the gas-phase oxidative addition RhCl(PF3) + HF → RhHClF(PF3); ωB97X-D3(BJ); Hirshfeld charge on the Rh in the first reactant: 0.35 e; F-H distance (reacting bond in the second reactant): 0.93 Å; F-H Mayer bond order (reacting bond in the second reactant): 0.97; Hirshfeld charge on the F in the second reactant: -0.22 e
the gas-phase oxidative addition Rh(acac)(CO) + HF → RhH(acac)F(CO), acac: acetylacetonate; ωB97X-D3(BJ); Hirshfeld charge on the Rh in the first reactant: 0.26 e; F-H distance (reacting bond in the second reactant): 0.93 Å; F-H Mayer bond order (reacting bond in the second reactant): 0.97; Hirshfeld charge on the F in the second reactant: -0.22 e